Simulation summary

Crystal & System & Method & Remark & Vertical defect level above the valence band edge of amorphous InGaZn$_{4}$O$_{7}$, charge state 0 to +1 [eV] & Franck-Condon relaxation energy in charge state +1 after the vertical transition from 0 [eV] & Mass-weighted atomic displacement on charge capture or emission, ΔQ (+1/0) [amu^½ Å] \\
\hline
an O vacancy near the interface of amorphous Al2O3 on amorphous InGaZn4O7 & 3.0 Å into the amorphous Al2O3 from interface 1, at a site bonded to 3 Al & HSE06 & one site in one model; one charge is only metastable; includes a wider rearrangement of the stack; not converged with the cell's size; this method missed its lab check; includes rebonding & 0.10 & 2.47 & 14.4 \\
an O vacancy near the interface of amorphous HfO2 on amorphous InGaZn4O7 & 0.2 Å into the amorphous HfO2 from interface 1, at a site bonded to 2 Hf + 1 Zn & HSE06 & one site in one model; one charge is only metastable; includes a wider rearrangement of the stack; not converged with the cell's size; this method missed its lab check; includes rebonding & 1.33 & 2.46 & 21.5 \\